Calculated properties

Formula	Space group	Theory	Volume [A^3/atom]
Ti₂SbS	R3m, rhombohedral	MACE-MPA-0 (machine-learned potential)	17.4